DFT results

CoPt4(10-11) (space group R-3m), slab thickness = 4.7 Å | PBEsol+DMFT | maximum PM-phase persistent d-shell moment 1.613 μB | instantaneous d-shell moment (maximum over sites) 1.935 μB
La3Mn2Sb3O14 (space group R-3m), Bi substituting for Mn (8-fold site), 1 in 4 | PBEsol+DMFT | maximum PM-phase persistent d-shell moment 4.845 μB | instantaneous d-shell moment (maximum over sites) 4.862 μB
CoGaSe8V3 (space group R3m), P_Se (next to 1 Ga and 3 V), site fraction 1/16 | PBEsol+DMFT | maximum PM-phase persistent d-shell moment 0.852 μB | instantaneous d-shell moment (maximum over sites) 1.959 μB
Cu7LaO12 (space group Im-3) | PBEsol+DMFT | maximum PM-phase persistent d-shell moment 0.158 μB | instantaneous d-shell moment (maximum over sites) 0.984 μB
AgAl2Co(11-20) (space group P-3m1), slab thickness = 8.5 Å | PBEsol+DMFT | maximum PM-phase persistent d-shell moment 0.772 μB | instantaneous d-shell moment (maximum over sites) 1.456 μB | ratio of the quasiparticle effective mass to the band mass 1.986
GaGeMn(001) (space group I4/mmm), slab thickness = 17.2 Å | PBEsol+DMFT | maximum PM-phase persistent d-shell moment 2.147 μB | instantaneous d-shell moment (maximum over sites) 2.732 μB
Ni3Pt5 (space group P4/mmm), Cu_Ni (site 2 of 2), 16.7% Cu-doped | PBEsol+DMFT | maximum PM-phase persistent d-shell moment 0.389 μB | instantaneous d-shell moment (maximum over sites) 1.079 μB
Ba2La2NiO12Te2 (space group R-3), Vac_Ba^{0}, 38-atom supercell | PBEsol+DMFT | maximum PM-phase persistent d-shell moment 1.722 μB | instantaneous d-shell moment (maximum over sites) 1.804 μB
Ca2Al2O5 (space group Ima2), Ti substituting for Ca, 1 in 8 | PBEsol+DMFT | maximum PM-phase persistent d-shell moment 1.926 μB | instantaneous d-shell moment (maximum over sites) 2.037 μB
Fe2Hf2Zn (space group P4/mbm) | PBEsol+DMFT | maximum PM-phase persistent d-shell moment 0.555 μB | instantaneous d-shell moment (maximum over sites) 1.836 μB
V2CoAl (space group I4/mmm) | PBEsol+DMFT | maximum PM-phase persistent d-shell moment 0.283 μB | instantaneous d-shell moment (maximum over sites) 1.887 μB
alpha-O4Sr2V(100) (space group I4/mmm), slab thickness = 3.8 Å | PBEsol+DMFT | maximum PM-phase persistent d-shell moment 0.944 μB | instantaneous d-shell moment (maximum over sites) 1.541 μB
Ta3W3C2N4 (space group P3m1), V substituting for W (site 2 of 3), 16.7% V | PBEsol+DMFT | maximum PM-phase persistent d-shell moment 0.179 μB | instantaneous d-shell moment (maximum over sites) 1.717 μB
B2 NiMn (space group Pm-3m), Li substituting for Mn, 1 in 16 | PBEsol+DMFT | maximum PM-phase persistent d-shell moment 3.644 μB | instantaneous d-shell moment (maximum over sites) 3.776 μB
AlO6RuSr2 (space group Fm-3m) | PBEsol+DMFT (remark: not the ground state) | maximum PM-phase persistent d-shell moment 2.303 μB | instantaneous d-shell moment (maximum over sites) 2.627 μB
BaFeMoP2 (space group I-4m2) | PBEsol+DMFT | maximum PM-phase persistent d-shell moment 1.450 μB | instantaneous d-shell moment (maximum over sites) 2.132 μB | ratio of the quasiparticle effective mass to the band mass 2.499
Mn6SiV5 (space group Cmmm) | PBEsol+DMFT | maximum PM-phase persistent d-shell moment 0.230 μB | instantaneous d-shell moment (maximum over sites) 1.866 μB | ratio of the quasiparticle effective mass to the band mass 1.311
PtSe4V (space group C2/m), free-standing 2D crystal, thickness of 2 layers | PBEsol+DMFT | maximum PM-phase persistent d-shell moment 1.106 μB | instantaneous d-shell moment (maximum over sites) 2.005 μB | ratio of the quasiparticle effective mass to the band mass 2.905
GaPt9V2 (space group P4/mmm), Ni_Pt (site 1 of 4), 5.56% Ni-doped | PBEsol+DMFT | maximum PM-phase persistent d-shell moment 1.066 μB | instantaneous d-shell moment (maximum over sites) 2.067 μB
Nb3MnS6 (space group P6322), Cd substituting for Mn, 1 in 4 | PBEsol+DMFT | maximum PM-phase persistent d-shell moment 4.254 μB | instantaneous d-shell moment (maximum over sites) 4.323 μB
FeHfIrTi (space group F-43m), Vac_Hf^{0}, 32-atom supercell | PBEsol+DMFT | maximum PM-phase persistent d-shell moment 0.876 μB | instantaneous d-shell moment (maximum over sites) 1.861 μB
GeMn2O4(010) (space group Pbam), slab thickness = 13.9 Å | PBEsol+DMFT (remark: not the ground state) | maximum PM-phase persistent d-shell moment 4.842 μB | instantaneous d-shell moment (maximum over sites) 4.858 μB
ScInMnSe3 (space group Cmcm), Tl substituting for In, 1 in 6 | PBEsol+DMFT (remark: not the ground state) | maximum PM-phase persistent d-shell moment 4.145 μB | instantaneous d-shell moment (maximum over sites) 4.222 μB
sanguite (Cl3CuK) | PBEsol+DMFT (remark: not the ground state) | maximum PM-phase persistent d-shell moment 0.084 μB | instantaneous d-shell moment (maximum over sites) 0.486 μB